Calculated properties

crystal  system  functional  remark  result
atomic H adsorbed on Mo(110) precovered with 5.3 H per nm²  1.12 nm² cell  optB88-vdW//rev-vdW-DF2  the same calculation in rev-vdW-DF2 missed its lab check on clean surfaces  formation energy referenced to gas-phase H2 -0.84 eV; ΔE_ads relative to the clean surface (positive = weaker adsorption) -0.17 eV
HCO adsorbed on the N/Ti termination of TiN(100)  -  rev-vdW-DF2  this method missed its lab check  E_f [CH4(g)/H2O(g)/H2(g) reference] 1.78 eV
a-InGaZnO (In:Ga:Zn = 1:2:1) with one O atom replaced by F  O site with bonds to Ga (1.82, 1.90 Å) and In (2.20 Å) before defect formation, ε_F at the CBM, μ = ½E(F2) and ½E(O2)  HISS  a learned potential made the glass; not checked against measurements; one site in one model  formation energy in charge state +1 -0.34 eV
an O vacancy near the interface of amorphous Al2O3 on amorphous InGaZnO4  6.6 Å into the amorphous InGaZnO4 from interface 2, at a site bonded to 2 Ga + 1 In + 1 Zn, Fermi level at the VBM of amorphous InGaZnO4, against O2 molecules  HISS  one site in one model; includes a wider rearrangement of the stack; not converged with the cell's size; not checked against measurements  defect formation energy in charge state +1 0.27 eV; defect formation energy in charge state 0 3.11 eV
AlH3Cl(ads) on Cu(111)  -  RPBE//rev-vdW-DF2  the same calculation in rev-vdW-DF2 missed its lab check; some starts fell apart, so it may be short-lived  formation energy E_f with respect to solid aluminum and gaseous HCl and H2 -1.22 eV
HfF adsorbed on the Hf/N termination of HfN(100)  -  rev-vdW-DF2  this method missed its lab check; the program warned about an electronic state  formation energy E_f with respect to solid hafnium and gaseous HF and H2 -0.71 eV
interstitial N2 in amorphous In-Ga-O (In:Ga = 1:1)  at a site beside a void where it rests at charge 0 as an N2 molecule, with N bonded to In at 2.60 Å, and N bonded to Ga at 2.28 Å, Fermi level at the conduction band minimum, against N2 gas  DD-PBE0  a learned potential made the glass; not checked against measurements; without dispersion; one site in one model  formation energy in charge state 0 0.83 eV
single water molecule incorporated molecularly or as two hydroxyl groups in amorphous indium gallium zinc oxide (In:Ga:Zn = 10:1:1)  at a site beside a void where it rests at charge 0 as two hydroxyls, with O bonded to In at 2.26 Å, In at 2.32 Å, In at 2.33 Å, and O bonded to In at 2.15 Å, In at 2.18 Å, Fermi level at the conduction band minimum, against water vapour  HSE  a learned potential made the glass; not checked against measurements, and a related check on crystals missed; without dispersion; one site in one model  formation energy in charge state 0 -1.17 eV
CH3N(CH2)NH2(ads) on Ni(111)  -  rev-vdW-DF2  this method missed its lab check  E_f [CH4(g)/NH3(g)/H2(g) reference] 2.41 eV
CH3C(CH3)NCCH3 on the Al-terminated (001) surface of θ-phase CuAl2  -  optB88-vdW//rev-vdW-DF2  the same calculation in rev-vdW-DF2 missed its lab check  E_f [CH4(g)/NH3(g)/H2(g) reference] 3.58 eV
cyclo[CH2CH2CH2CHCHCH]* on Ir(211)  -  rev-vdW-DF2  this method missed its lab check  formation energy relative to CH4(g) and H2(g) 2.95 eV
TaCl adsorbed on the (110) facet of Al3Ta with Al as the terminating layer  -  optB88-vdW//rev-vdW-DF2  the same calculation in rev-vdW-DF2 missed its lab check  formation energy E_f with respect to solid tantalum and gaseous HCl and H2 -0.32 eV